First-principles data

- Mg₂NF (space group P3̄m1): DFT-LDA (remark: doubtful: the gap is so narrow that the bands may be inverted) hole mass (harmonic mean over directions) 0.285 m_e
- BaPbZr₂O₆ (space group Pmm2), (100) biaxial strain, ε = +1.5%: GGA-PBEsol mean electron mass 0.67 electron masses